- Tl3SnV2F9 [P-3m1]: r²SCAN+U Sn-site V_zz -2.46 ×10²¹ V/m², quadrupole asymmetry parameter for tin 0.00, V-site V_zz 0.20 ×10²¹ V/m², quadrupole asymmetry parameter for vanadium 0.00, magnitude of C_Q(V) 0.253 MHz, V NQR frequency ν_NQR (highest line) 0.054 MHz
- V3O5F [P-1]: r²SCAN+U average net Bader charge per V atom 2.16 e, average net Bader charge per O atom -1.14 e, average net Bader charge per F atom -0.76 e